Relaxed structures from a DFT study of these cases:
- a 2-atom Pt cluster on Si(100)-(2×1), with one H on each dimer atom
- a single Pt adatom on Si(100)-(2×1), with one H on each dimer atom
- a 3-atom Pt cluster on Si(100)-(2×1), with one H on each dimer atom

They can include metastable forms and reference structures, such as a clean host or a free molecule. Learned potentials proposed many of the starting structures, and made any amorphous part.

A slab (H24PtSi56), relaxed in r2SCAN+rVV10 with the first 32 atoms held:
81
Lattice="10.8715 0 0 0 10.8715 0 0 0 28.8" pbc="T T F"
H 0.804 0.807 2.006
H 6.238 0.805 2
H 1.911 1.913 2.006
H 7.349 1.916 2
H 3.522 3.525 2.006
H 8.956 3.523 2
H 4.629 4.631 2.006
H 10.066 4.633 2
H 0.802 6.241 2
H 6.24 6.243 2.006
H 7.347 7.349 2.006
H 1.913 7.351 2
H 3.52 8.959 2
H 8.958 8.961 2.006
H 4.631 10.069 2
H 10.064 10.067 2.006
Si -0.001 0.001 2.928
Si 5.434 0.001 2.928
Si 2.716 2.719 2.928
Si 8.152 2.719 2.928
Si -0.001 5.437 2.928
Si 5.434 5.437 2.928
Si 2.716 8.155 2.928
Si 8.152 8.155 2.928
Si 4.076 1.36 4.287
Si 9.511 1.36 4.287
Si 1.358 4.078 4.287
Si 6.793 4.078 4.287
Si 4.076 6.796 4.287
Si 9.511 6.796 4.287
Si 1.358 9.514 4.287
Si 6.793 9.514 4.287
Si 8.122 0.031 5.637
Si 5.44 2.711 5.634
Si 8.186 5.404 5.649
Si 2.687 5.468 5.637
Si 0.007 8.15 5.634
Si 10.861 2.728 5.659
Si 5.434 8.156 5.65
Si 2.746 10.843 5.65
Si 4.066 4.09 6.915
Si 6.81 6.78 6.935
Si 9.499 9.524 6.914
Si 1.373 1.344 6.952
Si 6.795 1.396 7.056
Si 9.52 4.069 7.098
Si 1.321 6.794 7.056
Si 4.09 9.5 7.067
Si 10.842 0 8.249
Si 2.718 2.748 8.249
Si 5.442 5.415 8.24
Si 8.174 8.147 8.24
Si 5.521 0.019 8.472
Si 8.137 2.723 8.495
Si 10.867 5.452 8.494
Si 2.699 8.068 8.471
Pt 3.422 10.168 9.545
Si 9.555 1.28 9.729
Si 1.438 4.035 9.728
Si 6.719 4.158 9.749
Si 4.151 6.684 9.722
Si 9.431 6.87 9.749
Si 6.906 9.438 9.722
Si 4.04 1.566 9.773
Si 1.152 9.549 9.772
Si 0.461 2.257 10.905
Si 7.63 5.96 10.946
Si 5.924 7.666 10.926
Si 4.97 3.269 11.041
Si 3.229 4.931 10.984
Si 10.321 8.619 11.041
Si 8.659 10.36 10.984
Si 2.132 0.585 11.081
H 0.106 2.613 12.311
H 8.003 5.587 12.343
H 5.543 8.047 12.318
H 5.359 2.889 12.43
H 2.831 5.341 12.363
H 10.702 8.229 12.428
H 8.249 10.758 12.363
H 2.432 0.285 12.509

A slab (H24PtSi56), relaxed in PBEsol with the first 32 atoms held:
81
Lattice="10.8715 0 0 0 10.8715 0 0 0 28.8" pbc="T T F"
H 0.804 0.807 2.006
H 6.238 0.805 2
H 1.911 1.913 2.006
H 7.349 1.916 2
H 3.522 3.525 2.006
H 8.956 3.523 2
H 4.629 4.631 2.006
H 10.066 4.633 2
H 0.802 6.241 2
H 6.24 6.243 2.006
H 7.347 7.349 2.006
H 1.913 7.351 2
H 3.52 8.959 2
H 8.958 8.961 2.006
H 4.631 10.069 2
H 10.064 10.067 2.006
Si -0.001 0.001 2.928
Si 5.434 0.001 2.928
Si 2.716 2.719 2.928
Si 8.152 2.719 2.928
Si -0.001 5.437 2.928
Si 5.434 5.437 2.928
Si 2.716 8.155 2.928
Si 8.152 8.155 2.928
Si 4.076 1.36 4.287
Si 9.511 1.36 4.287
Si 1.358 4.078 4.287
Si 6.793 4.078 4.287
Si 4.076 6.796 4.287
Si 9.511 6.796 4.287
Si 1.358 9.514 4.287
Si 6.793 9.514 4.287
Si 8.118 0.035 5.633
Si 5.438 2.713 5.63
Si 8.188 5.402 5.647
Si 2.683 5.471 5.632
Si 0.004 8.152 5.629
Si 5.432 8.158 5.648
Si 2.749 10.841 5.644
Si 10.862 2.727 5.656
Si 1.376 1.342 6.944
Si 4.063 4.093 6.907
Si 6.81 6.779 6.928
Si 9.496 9.527 6.907
Si 6.794 1.402 7.048
Si 1.316 6.795 7.047
Si 9.522 4.068 7.093
Si 4.089 9.5 7.063
Si 10.842 0.001 8.238
Si 2.717 2.748 8.238
Si 5.441 5.416 8.231
Si 8.174 8.148 8.231
Si 5.522 0.021 8.459
Si 8.136 2.724 8.486
Si 10.865 5.453 8.486
Si 2.696 8.068 8.459
Pt 3.428 10.162 9.534
Si 9.554 1.279 9.714
Si 1.438 4.035 9.714
Si 6.719 4.159 9.736
Si 4.147 6.685 9.709
Si 9.43 6.87 9.736
Si 6.905 9.442 9.708
Si 4.041 1.568 9.758
Si 1.15 9.548 9.758
Si 0.467 2.251 10.878
Si 7.62 5.969 10.923
Si 5.92 7.67 10.904
Si 4.97 3.273 11.024
Si 3.232 4.924 10.963
Si 10.316 8.619 11.024
Si 8.665 10.357 10.963
Si 2.133 0.584 11.062
H 0.12 2.598 12.302
H 7.988 5.601 12.335
H 5.547 8.043 12.313
H 5.353 2.897 12.428
H 2.834 5.332 12.356
H 10.692 8.237 12.428
H 8.258 10.755 12.356
H 2.427 0.29 12.505

A slab (H24PtSi56), relaxed in rev-vdW-DF2 with the first 32 atoms held:
81
Lattice="10.8715 0 0 0 10.8715 0 0 0 28.8" pbc="T T F"
H 0.804 0.807 2.006
H 6.238 0.805 2
H 1.911 1.913 2.006
H 7.349 1.916 2
H 3.522 3.525 2.006
H 8.956 3.523 2
H 4.629 4.631 2.006
H 10.066 4.633 2
H 0.802 6.241 2
H 6.24 6.243 2.006
H 7.347 7.349 2.006
H 1.913 7.351 2
H 3.52 8.959 2
H 8.958 8.961 2.006
H 4.631 10.069 2
H 10.064 10.067 2.006
Si -0.001 0.001 2.928
Si 5.434 0.001 2.928
Si 2.716 2.719 2.928
Si 8.152 2.719 2.928
Si -0.001 5.437 2.928
Si 5.434 5.437 2.928
Si 2.716 8.155 2.928
Si 8.152 8.155 2.928
Si 4.076 1.36 4.287
Si 9.511 1.36 4.287
Si 1.358 4.078 4.287
Si 6.793 4.078 4.287
Si 4.076 6.796 4.287
Si 9.511 6.796 4.287
Si 1.358 9.514 4.287
Si 6.793 9.514 4.287
Si 8.119 0.033 5.649
Si 5.436 2.713 5.645
Si 2.685 5.47 5.649
Si 0.004 8.153 5.644
Si 10.862 2.727 5.67
Si 8.185 5.404 5.659
Si 5.434 8.156 5.653
Si 2.746 10.844 5.66
Si 4.062 4.092 6.937
Si 9.497 9.527 6.937
Si 1.374 1.344 6.973
Si 6.808 6.782 6.951
Si 6.79 1.399 7.076
Si 9.519 4.07 7.114
Si 1.319 6.8 7.075
Si 4.093 9.497 7.08
Si 10.84 0.006 8.281
Si 2.711 2.749 8.281
Si 5.441 5.419 8.267
Si 8.171 8.149 8.267
Si 5.503 0.011 8.49
Si 8.132 2.727 8.518
Si 10.863 5.457 8.518
Si 2.707 8.087 8.49
Pt 3.421 10.168 9.669
Si 9.547 1.286 9.764
Si 4.03 1.575 9.82
Si 1.431 4.042 9.764
Si 6.72 4.163 9.784
Si 4.147 6.693 9.752
Si 9.426 6.87 9.784
Si 6.896 9.442 9.752
Si 1.142 9.56 9.82
Si 0.441 2.277 10.954
Si 3.223 4.943 11.025
Si 7.628 5.962 10.991
Si 5.915 7.674 10.971
Si 8.646 10.367 11.025
Si 4.973 3.278 11.087
Si 10.311 8.616 11.087
Si 2.114 0.605 11.176
H 0.065 2.653 12.362
H 2.818 5.361 12.411
H 8.007 5.582 12.396
H 5.531 8.058 12.372
H 8.229 10.771 12.411
H 5.365 2.894 12.484
H 10.695 8.225 12.484
H 2.397 0.321 12.622

A slab (H24Pt2Si56), relaxed in r2SCAN+rVV10 with the first 32 atoms held:
82
Lattice="10.8715 0 0 0 10.8715 0 0 0 28.8" pbc="T T F"
H 0.804 0.807 2.006
H 6.238 0.805 2
H 1.911 1.913 2.006
H 7.349 1.916 2
H 3.522 3.525 2.006
H 8.956 3.523 2
H 4.629 4.631 2.006
H 10.066 4.633 2
H 0.802 6.241 2
H 6.24 6.243 2.006
H 7.347 7.349 2.006
H 1.913 7.351 2
H 3.52 8.959 2
H 8.958 8.961 2.006
H 4.631 10.069 2
H 10.064 10.067 2.006
Si -0.001 0.001 2.928
Si 5.434 0.001 2.928
Si 2.716 2.719 2.928
Si 8.152 2.719 2.928
Si -0.001 5.437 2.928
Si 5.434 5.437 2.928
Si 2.716 8.155 2.928
Si 8.152 8.155 2.928
Si 4.076 1.36 4.287
Si 9.511 1.36 4.287
Si 1.358 4.078 4.287
Si 6.793 4.078 4.287
Si 4.076 6.796 4.287
Si 9.511 6.796 4.287
Si 1.358 9.514 4.287
Si 6.793 9.514 4.287
Si 2.703 0.022 5.617
Si 8.188 5.403 5.649
Si 2.686 5.464 5.645
Si 0.015 8.139 5.637
Si 5.452 8.141 5.621
Si 8.119 0.031 5.654
Si 5.447 2.702 5.662
Si 10.846 2.744 5.665
Si 4.077 4.105 6.931
Si 3.843 9.35 6.931
Si 9.52 9.525 6.913
Si 1.368 1.384 6.961
Si 6.828 6.764 6.968
Si 6.808 1.394 7.108
Si 9.503 4.074 7.116
Si 1.272 6.742 7.072
Pt 5.986 9.204 7.932
Si 10.858 0.01 8.237
Si 2.697 2.803 8.265
Si 5.443 5.426 8.279
Si 8.192 8.188 8.272
Si 8.145 2.736 8.522
Si 10.804 5.452 8.521
Si 2.636 8.024 8.466
Si 5.758 0.435 9.008
Pt 3.593 10.196 9.272
Si 9.592 1.28 9.739
Si 4.17 6.745 9.742
Si 1.238 9.562 9.706
Si 1.418 4.074 9.759
Si 6.698 4.159 9.801
Si 9.411 6.904 9.808
Si 3.953 1.663 9.871
Si 6.939 9.533 10.111
Si 0.505 2.239 10.914
Si 2.17 0.513 11.002
Si 3.181 5.037 11.013
Si 7.618 5.962 11.005
Si 4.9 3.374 11.128
Si 5.899 7.657 11.098
Si 10.475 8.601 11.057
Si 8.87 10.36 11.105
H 0.157 2.544 12.335
H 2.492 0.128 12.404
H 2.74 5.482 12.369
H 8.024 5.565 12.387
H 0.077 8.18 12.408
H 5.282 2.998 12.52
H 5.47 7.839 12.517
H 8.539 10.807 12.492

A slab (H24Pt2Si56), relaxed in PBEsol with the first 32 atoms held:
82
Lattice="10.8715 0 0 0 10.8715 0 0 0 28.8" pbc="T T F"
H 0.804 0.807 2.006
H 6.238 0.805 2
H 1.911 1.913 2.006
H 7.349 1.916 2
H 3.522 3.525 2.006
H 8.956 3.523 2
H 4.629 4.631 2.006
H 10.066 4.633 2
H 0.802 6.241 2
H 6.24 6.243 2.006
H 7.347 7.349 2.006
H 1.913 7.351 2
H 3.52 8.959 2
H 8.958 8.961 2.006
H 4.631 10.069 2
H 10.064 10.067 2.006
Si -0.001 0.001 2.928
Si 5.434 0.001 2.928
Si 2.716 2.719 2.928
Si 8.152 2.719 2.928
Si -0.001 5.437 2.928
Si 5.434 5.437 2.928
Si 2.716 8.155 2.928
Si 8.152 8.155 2.928
Si 4.076 1.36 4.287
Si 9.511 1.36 4.287
Si 1.358 4.078 4.287
Si 6.793 4.078 4.287
Si 4.076 6.796 4.287
Si 9.511 6.796 4.287
Si 1.358 9.514 4.287
Si 6.793 9.514 4.287
Si 2.699 0.026 5.611
Si 8.12 0.026 5.648
Si 8.189 5.403 5.648
Si 2.685 5.464 5.641
Si 0.017 8.137 5.634
Si 5.453 8.144 5.621
Si 5.45 2.697 5.657
Si 10.844 2.746 5.662
Si 4.079 4.103 6.921
Si 3.832 9.355 6.927
Si 9.521 9.523 6.905
Si 1.367 1.385 6.957
Si 6.828 6.767 6.966
Si 6.802 1.374 7.095
Si 9.497 4.069 7.112
Si 1.269 6.735 7.064
Pt 5.978 9.207 7.919
Si 10.859 0.007 8.228
Si 2.696 2.805 8.253
Si 5.443 5.423 8.268
Si 8.19 8.195 8.27
Si 8.133 2.722 8.507
Si 10.798 5.448 8.513
Si 2.631 8.02 8.457
Si 5.769 0.446 9.018
Pt 3.606 10.191 9.269
Si 9.587 1.277 9.721
Si 1.419 4.076 9.746
Si 4.175 6.752 9.722
Si 1.239 9.552 9.688
Si 6.693 4.147 9.784
Si 9.407 6.902 9.798
Si 3.946 1.666 9.862
Si 6.944 9.523 10.099
Si 0.51 2.23 10.885
Si 2.165 0.504 10.977
Si 3.186 5.04 10.99
Si 7.609 5.957 10.98
Si 10.473 8.597 11.043
Si 4.896 3.379 11.113
Si 5.901 7.651 11.077
Si 8.878 10.355 11.085
H 0.169 2.525 12.323
H 2.48 0.126 12.395
H 2.746 5.482 12.36
H 8.011 5.563 12.378
H 0.072 8.181 12.409
H 5.276 3.007 12.519
H 5.476 7.825 12.512
H 8.543 10.799 12.485

A slab (H24Pt2Si56), relaxed in rev-vdW-DF2 with the first 32 atoms held:
82
Lattice="10.8715 0 0 0 10.8715 0 0 0 28.8" pbc="T T F"
H 0.804 0.807 2.006
H 6.238 0.805 2
H 1.911 1.913 2.006
H 7.349 1.916 2
H 3.522 3.525 2.006
H 8.956 3.523 2
H 4.629 4.631 2.006
H 10.066 4.633 2
H 0.802 6.241 2
H 6.24 6.243 2.006
H 7.347 7.349 2.006
H 1.913 7.351 2
H 3.52 8.959 2
H 8.958 8.961 2.006
H 4.631 10.069 2
H 10.064 10.067 2.006
Si -0.001 0.001 2.928
Si 5.434 0.001 2.928
Si 2.716 2.719 2.928
Si 8.152 2.719 2.928
Si -0.001 5.437 2.928
Si 5.434 5.437 2.928
Si 2.716 8.155 2.928
Si 8.152 8.155 2.928
Si 4.076 1.36 4.287
Si 9.511 1.36 4.287
Si 1.358 4.078 4.287
Si 6.793 4.078 4.287
Si 4.076 6.796 4.287
Si 9.511 6.796 4.287
Si 1.358 9.514 4.287
Si 6.793 9.514 4.287
Si 2.703 0.023 5.628
Si 0.016 8.14 5.645
Si 5.457 8.141 5.637
Si 8.12 0.028 5.663
Si 5.446 2.698 5.675
Si 10.848 2.742 5.675
Si 8.19 5.399 5.657
Si 2.687 5.463 5.655
Si 9.524 9.525 6.93
Si 1.369 1.384 6.986
Si 4.078 4.107 6.953
Si 6.832 6.761 6.983
Si 3.853 9.367 6.96
Si 6.795 1.372 7.128
Si 9.502 4.071 7.132
Si 1.272 6.743 7.085
Pt 6.009 9.287 7.955
Si 10.853 0.013 8.269
Si 2.686 2.818 8.295
Si 5.442 5.432 8.307
Si 8.185 8.194 8.292
Si 8.132 2.729 8.537
Si 10.794 5.46 8.542
Si 2.634 8.032 8.489
Si 5.769 0.498 9.104
Pt 3.597 10.213 9.324
Si 1.232 9.563 9.743
Si 9.576 1.281 9.772
Si 1.405 4.09 9.797
Si 6.69 4.156 9.836
Si 4.168 6.761 9.77
Si 9.402 6.911 9.841
Si 3.917 1.693 9.933
Si 6.92 9.547 10.177
Si 0.478 2.257 10.96
Si 7.617 5.957 11.048
Si 2.144 0.523 11.065
Si 3.166 5.066 11.057
Si 5.892 7.657 11.148
Si 10.475 8.596 11.107
Si 4.889 3.398 11.188
Si 8.868 10.363 11.161
H 0.118 2.572 12.387
H 2.714 5.527 12.415
H 8.034 5.553 12.436
H 2.472 0.133 12.475
H 0.087 8.161 12.46
H 5.279 3.017 12.587
H 5.45 7.834 12.576
H 8.544 10.823 12.556

A slab (H24Pt3Si56), relaxed in r2SCAN+rVV10 with the first 32 atoms held:
83
Lattice="10.8715 0 0 0 10.8715 0 0 0 28.8" pbc="T T F"
H 0.804 0.807 2.006
H 6.238 0.805 2
H 1.911 1.913 2.006
H 7.349 1.916 2
H 3.522 3.525 2.006
H 8.956 3.523 2
H 4.629 4.631 2.006
H 10.066 4.633 2
H 0.802 6.241 2
H 6.24 6.243 2.006
H 7.347 7.349 2.006
H 1.913 7.351 2
H 3.52 8.959 2
H 8.958 8.961 2.006
H 4.631 10.069 2
H 10.064 10.067 2.006
Si -0.001 0.001 2.928
Si 5.434 0.001 2.928
Si 2.716 2.719 2.928
Si 8.152 2.719 2.928
Si -0.001 5.437 2.928
Si 5.434 5.437 2.928
Si 2.716 8.155 2.928
Si 8.152 8.155 2.928
Si 4.076 1.36 4.287
Si 9.511 1.36 4.287
Si 1.358 4.078 4.287
Si 6.793 4.078 4.287
Si 4.076 6.796 4.287
Si 9.511 6.796 4.287
Si 1.358 9.514 4.287
Si 6.793 9.514 4.287
Si 8.153 0.023 5.641
Si 5.462 2.691 5.644
Si 8.173 5.419 5.643
Si 2.705 5.47 5.633
Si 0.021 8.14 5.643
Si 5.384 8.181 5.649
Si 2.724 10.864 5.642
Si 10.853 2.708 5.654
Si 4.06 4.068 6.909
Si 6.772 6.799 6.912
Si 9.555 9.545 6.947
Si 1.325 1.298 6.981
Si 6.822 1.362 7.072
Si 9.519 4.069 7.06
Si 1.372 6.812 7.076
Si 4.033 9.538 7.099
Si 2.674 2.738 8.22
Si 5.499 5.339 8.215
Si 8.13 8.193 8.193
Si 0.014 5.43 8.444
Si 0.113 10.726 8.433
Si 5.433 0.016 8.457
Si 8.21 2.689 8.475
Si 2.725 8.123 8.558
Si 9.487 6.947 9.609
Pt 0.4 8.573 9.584
Pt 2.486 10.394 9.573
Si 3.957 1.444 9.662
Si 1.434 4.034 9.743
Si 4.415 6.727 9.714
Si 6.882 9.488 9.712
Si 9.641 1.283 9.771
Si 6.787 4.118 9.75
Si 4.902 3.238 10.935
Si 7.801 5.952 10.93
Pt 2.615 7.49 10.937
Si 3.175 4.988 11.024
Si 6.132 7.665 10.984
Si 0.381 2.393 11.075
Si 8.423 10.629 11.058
Si 2.045 0.766 11.572
Si 9.983 8.956 11.576
Si 1.423 9.368 11.716
H 7.756 0.345 12.258
H 5.262 2.846 12.331
H 10.688 2.981 12.326
H 8.223 5.549 12.303
H 5.7 7.994 12.373
H 2.885 4.987 12.496
H 9.512 7.913 12.531
H 3.03 1.198 12.603

A slab (H24Pt3Si56), relaxed in PBEsol with the first 32 atoms held:
83
Lattice="10.8715 0 0 0 10.8715 0 0 0 28.8" pbc="T T F"
H 0.804 0.807 2.006
H 6.238 0.805 2
H 1.911 1.913 2.006
H 7.349 1.916 2
H 3.522 3.525 2.006
H 8.956 3.523 2
H 4.629 4.631 2.006
H 10.066 4.633 2
H 0.802 6.241 2
H 6.24 6.243 2.006
H 7.347 7.349 2.006
H 1.913 7.351 2
H 3.52 8.959 2
H 8.958 8.961 2.006
H 4.631 10.069 2
H 10.064 10.067 2.006
Si -0.001 0.001 2.928
Si 5.434 0.001 2.928
Si 2.716 2.719 2.928
Si 8.152 2.719 2.928
Si -0.001 5.437 2.928
Si 5.434 5.437 2.928
Si 2.716 8.155 2.928
Si 8.152 8.155 2.928
Si 4.076 1.36 4.287
Si 9.511 1.36 4.287
Si 1.358 4.078 4.287
Si 6.793 4.078 4.287
Si 4.076 6.796 4.287
Si 9.511 6.796 4.287
Si 1.358 9.514 4.287
Si 6.793 9.514 4.287
Si 8.154 0.022 5.642
Si 5.464 2.688 5.642
Si 8.173 5.418 5.64
Si 2.701 5.474 5.629
Si 0.02 8.14 5.638
Si 5.379 8.187 5.645
Si 2.722 10.868 5.633
Si 10.852 2.707 5.653
Si 4.056 4.064 6.896
Si 6.764 6.796 6.901
Si 9.562 9.545 6.947
Si 1.321 1.29 6.978
Si 6.822 1.362 7.073
Si 9.517 4.068 7.059
Si 1.367 6.817 7.07
Si 4.028 9.55 7.088
Si 2.661 2.746 8.207
Si 5.515 5.312 8.202
Si 8.114 8.2 8.176
Si 0.007 5.441 8.438
Si 0.139 10.702 8.435
Si 5.417 0.026 8.455
Si 8.22 2.678 8.477
Si 2.758 8.104 8.53
Pt 0.446 8.518 9.513
Pt 2.518 10.373 9.516
Si 9.473 6.963 9.59
Si 3.941 1.462 9.654
Si 1.429 4.045 9.732
Si 4.447 6.727 9.678
Si 6.877 9.499 9.695
Si 9.662 1.266 9.761
Si 6.796 4.108 9.752
Si 4.881 3.264 10.916
Si 7.8 5.959 10.913
Pt 2.639 7.459 10.908
Si 3.16 5.008 11.014
Si 6.143 7.673 10.965
Si 8.446 10.601 11.034
Si 0.401 2.385 11.054
Si 2.073 0.766 11.509
Si 9.998 8.908 11.492
Si 1.443 9.358 11.641
H 7.811 0.288 12.278
H 5.223 2.862 12.328
H 10.721 2.949 12.335
H 8.234 5.573 12.301
H 5.695 7.991 12.364
H 2.881 4.957 12.5
H 9.568 7.864 12.484
H 3.063 1.159 12.569

A slab (H24Pt3Si56), relaxed in rev-vdW-DF2 with the first 32 atoms held:
83
Lattice="10.8715 0 0 0 10.8715 0 0 0 28.8" pbc="T T F"
H 0.804 0.807 2.006
H 6.238 0.805 2
H 1.911 1.913 2.006
H 7.349 1.916 2
H 3.522 3.525 2.006
H 8.956 3.523 2
H 4.629 4.631 2.006
H 10.066 4.633 2
H 0.802 6.241 2
H 6.24 6.243 2.006
H 7.347 7.349 2.006
H 1.913 7.351 2
H 3.52 8.959 2
H 8.958 8.961 2.006
H 4.631 10.069 2
H 10.064 10.067 2.006
Si -0.001 0.001 2.928
Si 5.434 0.001 2.928
Si 2.716 2.719 2.928
Si 8.152 2.719 2.928
Si -0.001 5.437 2.928
Si 5.434 5.437 2.928
Si 2.716 8.155 2.928
Si 8.152 8.155 2.928
Si 4.076 1.36 4.287
Si 9.511 1.36 4.287
Si 1.358 4.078 4.287
Si 6.793 4.078 4.287
Si 4.076 6.796 4.287
Si 9.511 6.796 4.287
Si 1.358 9.514 4.287
Si 6.793 9.514 4.287
Si 2.703 5.473 5.644
Si 8.156 0.02 5.65
Si 5.46 2.692 5.654
Si 10.856 2.705 5.663
Si 8.17 5.421 5.653
Si 0.022 8.14 5.656
Si 5.383 8.181 5.658
Si 2.723 10.864 5.653
Si 4.056 4.067 6.927
Si 6.767 6.8 6.934
Si 1.323 1.294 7.004
Si 9.557 9.545 6.969
Si 6.824 1.362 7.085
Si 9.521 4.069 7.072
Si 1.376 6.816 7.099
Si 4.031 9.536 7.114
Si 2.676 2.733 8.25
Si 5.491 5.34 8.246
Si 8.132 8.19 8.223
Si 5.438 0.012 8.476
Si 8.209 2.693 8.494
Si 0.019 5.423 8.467
Si 0.107 10.729 8.468
Si 2.717 8.136 8.595
Si 9.487 6.933 9.639
Pt 2.48 10.408 9.631
Si 3.971 1.444 9.693
Pt 0.383 8.578 9.652
Si 6.883 9.487 9.747
Si 9.634 1.291 9.804
Si 1.437 4.03 9.781
Si 6.787 4.118 9.784
Si 4.409 6.738 9.755
Si 4.907 3.237 10.984
Si 7.803 5.947 10.978
Pt 2.609 7.47 11.024
Si 6.132 7.669 11.032
Si 0.367 2.403 11.122
Si 3.164 4.979 11.092
Si 8.405 10.65 11.104
Si 2.023 0.767 11.647
Si 9.967 8.982 11.657
Si 1.421 9.354 11.824
H 7.716 0.387 12.294
H 5.283 2.835 12.385
H 10.658 3.009 12.37
H 8.229 5.532 12.357
H 5.707 8.008 12.431
H 2.862 4.92 12.57
H 9.46 7.909 12.574
H 3.035 1.223 12.654
